r²SCAN+rVV10 run on SrZrO3 (001) (Pnma)/BAs (110) (F-43m) junction finished: ideal work of separation = 1.99 J m-2, shortest film–substrate distance = 1.45 Å, interface dipole potential step ΔV = -2.40 eV
r2SCAN run on Ag/SiGe (100) metal-semiconductor junction finished: specific interface energy γ_i = 0.816 J m-2
r²SCAN+rVV10 with HSE06 band edges run on KMnF3 (100) (Pm-3m) grown on NaBr (100) (Fm-3m) finished: VBO (film relative to the substrate) = -0.125 eV, CBO (film relative to the substrate) = -0.386 eV
r²SCAN with hybrid band edges run on amorphous Sr0.6Y0.4O1.2–GaN interface (remark: a learned potential made the glass) finished: VBO (semiconductor relative to the insulator) = 0.488 eV
r2SCAN run on amorphous HfO2 with a Sr3Hf overlayer (remark: a learned potential made the glass) finished: work function Φ of the detached electrode = 2.65 eV
r²SCAN+rVV10 with HSE06 band edges run on Rh(111) on WO3(010) (monoclinic tungsten trioxide structure) finished: Schottky barrier height for electrons = 0.105 eV
r²SCAN+rVV10 run on BAsO4 (100) (I-4)/InSb (100) (F-43m) junction, coincidence cell 2 finished: ideal work of separation = 0.601 J m-2, shortest film–substrate distance = 2.04 Å, interface dipole potential step ΔV = 1.39 eV
r²SCAN+rVV10 run on BaCu2S2 (001) (Pnma)/InP (110) (F-43m) junction finished: ideal work of separation = 1.06 J m-2, shortest film–substrate distance = 2.22 Å, interface dipole potential step ΔV = 0.00459 eV